Calculated properties

When orthorhombic tantala (Cmmm) (ε$_{biax}$ = -1% in the (001) plane) is calculated with hybrid DFT (HSE06), the theoretical bandgap is 3.65 eV. In experiments on Ta2O5 (phase not stated), the band gap is 4.0 eV (n-type).